RPBE//r2SCAN+rVV10 predicts that the reaction Ga(CH3)3(g) → Ga(CH3)2* + CH3* (dissociative adsorption) at the two atoms of one dimer (bare Si and bare Si) on otherwise H-covered Si(001)-2×1 (2.36 nm² cell) (remark: not checked against measurements) has a reaction energy relative to the separated reactants of -2.05 eV.
r2SCAN ΔSCF on r2SCAN+rVV10 geometries gives a C atom (bonded to 3 H and C) of intact adsorbed acetic acid on bare RuAl(110) (coverage 1.00 per nm²) (remark: not checked against measurements) a work-function-corrected C 1s BE shift (adsorbate-free surface Φ added) relative to C bonded to 3 H and C in gas-phase AcOH of -1.77 eV, an initial-state component of the C 1s binding-energy shift with respect to C bonded to 3 H and another C in the free AcOH molecule (vacuum-referenced by adding the adsorbate-free surface's work function) of 0.59 eV and a final-state relaxation component of the C 1s chemical shift referenced to C bonded to 3 H and C in the free AcOH molecule after adding the work function of the surface without the adsorbate of -2.36 eV.
r2SCAN with semicore states gives a Zn atom (bonded to 4 O at 1.94 to 2.03 Å) in amorphous mixed oxide of indium, gallium and zinc in the atomic proportions 1:1:2 (defect-free, quenched sample 2) (remark: such values missed their lab check; a learned potential made the glass) a ⁶⁷Zn quadrupole coupling constant (C_Q) of 23.5 MHz.
PBEsol on HSE06 geometries gives the mean line of the regular Si atoms inside the amorphous SiO2 in a stack of N-incorporated SiO₂ on Si(110) (remark: one small model of the interface; the frozen core made Si's shifts 12% too large in test molecules) an RMS deviation of per-atom initial-state Si 2p shifts from their mean of 0.15 eV.
scalar-relativistic Hartree-Fock gives a pair of neutral As and Sn atoms in vacuum (lowest electronic state found, relative to the separate atoms) (remark: not checked against measurements) a potential energy of interaction with the atoms 1.3 Å apart of 50.49 eV, a potential energy of interaction with the atoms 1.4 Å apart of 33.45 eV, a potential energy of interaction with the atoms 1.5 Å apart of 22.08 eV, a potential energy of interaction with the atoms 1.6 Å apart of 14.35 eV, a potential energy of interaction with the atoms 1.8 Å apart of 5.546 eV and a potential energy of interaction with the atoms 2 Å apart of 1.729 eV.
PBEsol ΔSCF on r2SCAN geometries gives an O atom (bonded to 2 Si at 1.62 to 1.71 Å with an angle of 96°; 2.5 Å from the defect's centre; 3.8 Å into the amorphous SiO2 from the electrode's outer plane) at interstitial H (2.0 Å into the amorphous SiO2 from the electrode's outer plane) in a stack of amorphous SiO2 between TiN(001) electrodes with 1.7 more O per nm² (remark: atoms' shifts narrowly missed their lab check; one small model of the interface) a XPS binding-energy shift of O 1s from the same atom's defect-free value of -1.12 eV, an initial-state component of the O 1s CLS vs. the same atom in the defect-free cell of -1.13 eV and an O 1s chemical shift due to final-state effects, relative to the same atom in the defect-free system of 0.01 eV.
r²SCAN predicts that a sodium-on-gallium substitution (Na(Ga)) in hexagonal GaN (charge -2) has a Na-N bond length (3 nearest N atoms) of 2.19 angstrom, a Na–N stretching force constant for the 3 nearest N neighbors of 4.9 eV/Å², a separation between sodium and its 4th closest neighboring nitrogen atom of 2.22 angstrom and a bond-stretching force constant k between Na and its 4th closest N atom of 4.2 eV/Å².
r2SCAN+rVV10 gives antipolar orthorhombic (Pbca) HfO2 with Ce on 12.5% of the cation sites, with the dopants filling adjacent cation planes in turn, normal to the polar phase's c axis (stress-free, Hf28Ce4O64 cell) a shortest lattice parameter of the pseudocubic cell of 5.054 angstrom, an intermediate axis length of the pseudocubic unit cell of 5.103 angstrom and a maximum pseudocubic lattice parameter of 5.256 angstrom.
rev-vdW-DF2 predicts that ZrCl₄ adsorbed on bare θ-TaN(0001), ending in Ta (coverage 1.12 per nm², intact) (remark: the same calculation in r2SCAN+rVV10 missed its lab check; partly dissociated, with a bond stretched by over 18%; the surface is metastable, as it has a lower form; at best metastable, as a reacted form is lower in r2SCAN+rVV10) has an E_ad (negative values indicate attraction to the surface) of -3.56 eV.
optB88-vdW//rev-vdW-DF2 predicts that SiI2 adsorbed on Co/Si-terminated CoSi(100) (remark: the same calculation in rev-vdW-DF2 missed its lab check on binding energies; some starts fell apart, so it may be short-lived) has an adsorption free energy in the harmonic approximation at 200 °C and 10 Pa of -2.06 eV, an adsorption free energy in the harmonic approximation at 300 °C and 10 Pa of -1.79 eV and an adsorption free energy in the harmonic approximation at 400 °C and 10 Pa of -1.52 eV.
r2SCAN + a Boltzmann size-effect model gives Pd2B in Pnnm ((110) top surface, current in that plane and perpendicular to [001], single crystal with fully diffuse surfaces) (remark: not checked against measurements; its bulk resistivity comes from a calculation that missed its lab check) a film resistivity ρ at t = 5 nm, T = 295 K of 16.6 μΩ·cm, a film resistivity ρ at t = 10 nm, T = 295 K of 12.7 μΩ·cm and a film resistivity ρ at t = 20 nm, T = 295 K of 10.7 μΩ·cm.
r²SCAN predicts that polar orthorhombic (Pca21) Hf0.5Zr0.5O2 with Ga on 6.25% of the cation sites and compensating vacancies on 1.56% of the O sites ((001) film at 0% biaxial strain, one quasi-random Hf15Zr15Ga2O63 cell, single domain, axis 1 the long one and 3 along the polarization as counted from fluorite) (remark: not checked against measurements) has a d33,eff of a clamped film along the film normal of -2.90 pm/V.